Simulation summary

formula; symmetry; theory; remark; result
indium gallium aluminum nitride InGaAl3N5; R3m; PBEsol; -; "directionally averaged hole effective mass (harmonic mean) 0.652 m₀; modulus of rigidity (Hill average) 93.57 GPa; E_VRH 239.3 GPa; C11 329.7 GPa; C12 110.2 GPa"
Hg2Zn3CdS5Se; Cm; r²SCAN-L; -; directionally averaged hole effective mass (harmonic mean) 0.277 m₀
rubidium palladium cadmium chloride Rb2PdCd2Cl8; C2/m; r2SCAN; doubtful; directionally averaged hole effective mass (harmonic mean) 4.007 m₀
K4RbCsTe2H2; I4/mmm; PBEsol; -; "directionally averaged hole effective mass (harmonic mean) 0.686 m₀; modulus of rigidity (Hill average) 10.98 GPa; E_VRH 26.69 GPa; ω_max(Γ) of the simulation cell 860.7 cm^-1; ν_VRH 0.215; isotropic aggregate V_P 3.050 km s⁻¹"